First-principles data

An In atom (bonded to 6 O at 2.14 to 2.24 Å) in In₂O₃ in the amorphous phase (defect-free, quenched sample 7) was studied in HSE06 on r²SCAN geometries (remark: such values missed their lab check, which had only other elements; a learned potential made the glass), where its quadrupole coupling C_Q of ¹¹⁵In equals 125 MHz. Within LAK on r²SCAN geometries, an In atom (bonded to 7 O; to 6 O without the defect; 3.92 Å from the defect) at an O vacancy holding two H (charge +2; as one H on metal and a hydroxyl; the missing O was bonded to 1 In and 2 Ga; nearest metals Ga at 1.9 Å, Ga at 2.2 Å, In at 2.8 Å, In at 3.4 Å and In at 3.5 Å) in amorphous In-Ga-Zn oxide (In:Ga:Zn = 3:1:1) (remark: such values missed their lab check, which had only other elements; a learned potential made the glass) is found to have a quadrupole coupling C_Q of ¹¹⁵In of -236 MHz.